Computed values

crystal; symmetry; case; functional; remark; ΔEf [eV]
LiAgSe; P21, No. 4; neutral lithium self-interstitial (Li_i), 24-atom cell, from the pure elements; WC; doubtful: it includes the strain energy of another functional's geometry; -0.15
HfW5N6; P-31m, No. 162; neutral hydrogen at an interstitial site (H_i), 36-atom cell, from the pure elements; PET-OMAD-S (machine-learned potential); -; 1.59
Li2Zn2PAs; R3m; neutral As vacancy, under +1.2% of biaxial strain in the (0001) plane ({111} on the underlying cubic axes), 24-atom cell, from the pure elements; PBE; -; 2.51
Cu2GaAlO4; C2/m, No. 12; neutral hydrogen at an interstitial site (H_i), under +2.4% of biaxial strain in the (10-10) plane, 32-atom cell, from the pure elements; r2SCAN+rVV10; doubtful: it includes the strain energy of another functional's geometry; 0.73
Hf2Ti3CN4; R-3m, No. 166; neutral hafnium on the titanium site (HfTi) (site 1 of 2), 40-atom cell, from the pure elements; r2SCAN; doubtful; -0.01
Hf2ZrTiO8; Pm; neutral O vacancy (next to 2 Hf and 1 Ti), 24-atom cell, from the pure elements; MACE-MPA-0+D3(BJ) (machine-learned potential); -; 4.84
TaNbS2Te2; P-6m2, No. 187; neutral tellurium on the niobium site (TeNb), 24-atom cell, from the pure elements; PET-MAD-S 1.6 (machine-learned potential); doubtful: it includes the strain energy of another functional's geometry; 5.24
CaF2; Fm-3m, No. 225; neutral calcium-site vacancy (VCa), 24-atom cell, Ca-rich; MACE-MPA-0 (machine-learned potential); -; 13.57
MoO3; Pnna, No. 52; neutral oxygen-site vacancy (VO) (next to 2 Mo), 32-atom cell, Mo-rich; r2SCAN; -; 1.44
ordered Hf0.75Zr0.25O2; Pmm2, No. 25; neutral hydrogen at an interstitial site (H_i), 24-atom cell, from the pure elements; SevenNet-l3i5 (machine-learned potential); -; 1.96
Al5PAs3Sb; P1; neutral Al interstitial, 30-atom cell, from the pure elements; r2SCAN+D4; doubtful: it includes the strain energy of another functional's geometry; 3.41
Cd2SnO4; Fd-3m; neutral Cd vacancy, 28-atom cell, from the pure elements; LDA; -; 5.37
2H-CrSe2; -; neutral selenium-site vacancy (VSe), under +1% of biaxial strain in the (0001) plane, 24-atom cell, Se-rich; LDA; doubtful: it includes the strain energy of another functional's geometry; 2.87
HfTiZr2Si4O16; C2, No. 5; neutral oxygen-site vacancy (VO) (site 3 of 8), 24-atom cell, from the pure elements; PBE; -; 5.40
YIn3N4; Pm-3m, No. 221; neutral yttrium-site vacancy (VY), 32-atom cell, from the pure elements; r2SCAN; -; 10.31
BaCuGaP2; I-4m2; neutral Ga-on-Cu antisite, 25-atom cell, from the pure elements; PBEsol; -; 0.84
AuSn; Cmcm, No. 63; neutral tin-site vacancy (VSn), under -1.5% of biaxial strain in the (11-20) plane, 32-atom cell, Sn-rich; PBEsol; -; 1.34
Li6VCl8; Fm-3m, No. 225; neutral chlorine-site vacancy (v_Cl) (5-fold site), 30-atom cell, from the pure elements; PET-OMat-S (machine-learned potential); -; 4.22
MnP-type NiSi; -; neutral nickel-site vacancy (VNi), 32-atom cell, Ni-rich; PBE; -; 1.97
ordered Ge0.8Si0.2; P-1, No. 2; neutral silicon on the germanium site (SiGe) (site 4 of 4), 30-atom cell, Ge-rich; LAK; doubtful: it includes the strain energy of another functional's geometry; -0.04
Hf2Ti2NbN5; Cm, No. 8; neutral titanium-site vacancy (VTi) (site 2 of 2), 30-atom cell, from the pure elements; PBE; doubtful: it includes the strain energy of another functional's geometry; 2.37
ordered MoS0.25Se1.75; P3m1, No. 156; neutral molybdenum-site vacancy (VMo) (site 1 of 4), 36-atom cell, from the pure elements; SevenNet-l3i5+D3(BJ) (machine-learned potential); -; 3.56
HfO2; P42/nmc; neutral O vacancy, 24-atom cell, O-rich; PBEsol; -; 6.35
NbWS4; P-6m2; neutral O interstitial, 24-atom cell, from the pure elements; PBE+D3(BJ); -; -0.27
fergusonite YNbO4; C2/c; neutral O vacancy (4-fold site), 24-atom cell, from the pure elements; r2SCAN; -; 6.17
LuAgV4O12; P-1, No. 2; neutral vanadium self-interstitial, 36-atom cell, from the pure elements; r2SCAN; doubtful: it includes the strain energy of another functional's geometry; -1.62
Al2GaP2As; P3m1, No. 156; neutral aluminum-site vacancy (VAl) (next to 4 P), 24-atom cell, from the pure elements; MACE-MPA-0 (machine-learned potential); -; 3.80
ordered Mg0.5Zn0.5O; P-4m2, No. 115; neutral oxygen-site vacancy (VO), 32-atom cell, from the pure elements; SevenNet-l3i5 (machine-learned potential); -; 5.05
TaCuAl10; P-1, No. 2; neutral carbon at an interstitial site (C_i), 36-atom cell, from the pure elements; PBE; doubtful: it includes the strain energy of another functional's geometry; 1.06
TaCuAl; Amm2, No. 38; neutral aluminum-site vacancy (VAl) (next to 2 Al, 4 Cu and 6 Ta), 36-atom cell, from the pure elements; PBEsol; -; 3.22
chalcopyrite AgGaS2; I-42d; neutral Ag vacancy, 32-atom cell, from the pure elements; SevenNet-0 (machine-learned potential); -; 0.45
GaAl5Sb6; Pm, No. 6; neutral gallium on the aluminum site (GaAl) (site 3 of 5), 24-atom cell, from the pure elements; PBEsol; -; 0.00